{"compound": "Al2AuMg", "space_group": "Cmcm", "system": "Au-197 Mossbauer data", "method": "r²SCAN", "quadrupole splitting (Au) [mm/s]": 0.71, "field gradient Vzz (Au) [×10²¹ V/m²]": 6.60, "field gradient's asymmetry (Au)": 0.26}